formula  symmetry  case  functional  remark  result  measured
CdZn4Se2Te3  R3m  ε = +2% along [1-100], all other strain components zero  GGA-PBEsol  doubtful: the gap is so narrow that the bands may be crossed or inverted  calculated band gap 0.14 eV  -
Ga2S2Te  Cc  uniaxial [100] strain of +3%  PET-MAD-S 1.6 (machine-learned potential)  without LO-TO splitting  highest zone-center phonon 379 cm⁻¹  -
LaPt2Al2  P4/mmm  -  vdW-DF3-opt2  -  volume 19.7 Å³ per atom  -
CaCu2Se2  P-3m1  -  r²SCAN+SOC  -  electron effective mass 0.14 electron masses  -
Ru3AgCu2  P4/mmm  -  PET-OMAD-S (machine-learned potential)  without LO-TO splitting  highest zone-center phonon 243 cm⁻¹  -
NbIrSn  F-43m  -  GGA-PBEsol  -  lowest optical phonon at the zone centre (negative if imaginary) 190.6 cm⁻¹; birefringence (extraordinary less ordinary index) 0.000  -
Pb2Fe2OS2F2  I4/mmm  (001) plane strained biaxially by -2%  HISS  -  volume 16.4 Å³ per atom  -
PbHg2ZnTe4  Pmm2  -  optB86b-vdW  -  volume 36.2 Å³ per atom  -
Mg2CdPd3Zn2  Immm  -  r²SCAN  -  formation energy -0.52 eV per atom  -
In2GaAsSb2  P3m1  -  SevenNet-0+D3(BJ) (machine-learned potential)  without LO-TO splitting  highest zone-center phonon 200 cm⁻¹  -
ZrWSn2S8  C2/m  -  r²SCAN+D3(BJ)-ATM+SOC  -  volume 23.0 Å³ per atom  -
Ti3VC2Si2  P3m1  -  MACE-MPA-0 (machine-learned potential)  -  volume 12.5 Å³ per atom  -
NbAg4  I4/m  (001) plane strained biaxially by -3%  DFT-LDA  -  lowest optical phonon at the zone centre (negative if imaginary) 132.6 cm⁻¹  -
W2GaC  R3m  +2.4% equibiaxial strain in (0001), other strain components zero  HSE  -  density of states within about 0.2 eV of the Fermi level 0.458 states/eV per atom; mean Fermi velocity 6.182 10⁵ m/s; energy relative to the unstrained cell 22.03 meV/atom; mean in-plane stress, positive in tension 10.56 GPa  -
B1 InN  -  -  HSE  -  calculated smallest direct gap 1.938 eV  InN (wurtzite, P63mc): band gap = 0.69 eV (0 K)
Hf2H4Se3S  Cm  -  r²SCAN+D3(BJ)  doubtful  hole mass (harmonic mean over directions) 0.311 m_e  -
SrCa3S4  R-3m  -  r²SCAN  -  density 2.885 g/cm³; mean distance to the nearest neighbour 2.879 Å; lattice constant a 4.089 Å; lattice constant c 40.09 Å; mean distance from the Ca site to its 6 nearest neighbours 2.866 Å  -
LaNiPdAs2  I-4m2  +1.5% biaxial strain in the (110) plane, other dimensions held  GGA-PBEsol  without LO-TO splitting  highest zone-center phonon 224 cm⁻¹  -
Cu2ZnSiO4  C2/m  -  GGA-PBEsol  -  hole mass (harmonic mean over directions) 2.028 m_e; shear modulus (Hill average) 61.80 GPa; Young's modulus (Hill average) 164.4 GPa; Poisson's ratio (Hill average) 0.331; longitudinal speed of sound in a polycrystal 6.534 km/s  -
BaYZn  P4/mmm  -  r²SCAN  -  volume 33.4 Å³ per atom  -
Mg2NiN2  C2/m  (001) plane strained biaxially by +3%  r²SCAN+rVV10  -  volume 12.3 Å³ per atom  -
Li2ScAlO4  I-42m  -  r²SCAN  doubtful: two programs disagree under PBEsol  electron effective mass 0.94 electron masses  -
HgZn3Se2Te2  Pm  -  PET-OMat-S (machine-learned potential)  -  lowest optical phonon at the zone centre (negative if imaginary) 23.97 cm⁻¹  -
TiGeO4  Cmmm  -  TPSSh  -  calculated smallest direct gap 2.281 eV  -